Computed values

Compound, Space group, Case, Method, Remark, Result
"one Pt atom on free-standing monolayer 1H-MoS2 with two S vacancies, one in each face and as close as they can be, at 6% biaxial tension", -, -, HSE06+rVV10 on r²SCAN+rVV10 geometries, the same calculation in r2SCAN+rVV10 missed its lab check, "energy of the most strongly bound site measured from the adatom state on the pristine sheet -4.12 eV; transition-state energy for passing through the sheet, relative to an adatom on the pristine sheet -4.15 eV"
amorphous InGaZnO_x (In/Ga/Zn molar ratio 1/4/1), -, "Ga atom (bonded to 4 O at 1.80 to 1.85 Å), pristine, quenched model 3", DFT (r2SCAN), such values missed their lab check; a learned potential made the glass, C_Q(⁷¹Ga) -9.8 MHz; EFG asymmetry parameter η 0.88
zinc-blende GaAs, F-43m, "Bi on the Ga site, net spin moment: 0 μB for charge +2, 1 μB for charge +1", hybrid DFT (HSE06), -, trap level Et − Ev (2+/+) 0.33 eV; trap depth Ec − Et (2+/+) 1.02 eV
isolated Cl adatom on W(211), -, -, transition-state theory on RPBE with PBEsol's prefactor, the same calculation in r2SCAN+rVV10 missed its lab check on barriers, site-to-site jump frequency per path along the second-easiest direction at 25 °C 7.4e-06 s⁻¹; site-to-site jump frequency per path along the second-easiest direction at 100 °C 0.028 s⁻¹; site-to-site jump frequency per path along the second-easiest direction at 250 °C 340 s⁻¹; site-to-site jump frequency per path along the second-easiest direction at 400 °C 62000 s⁻¹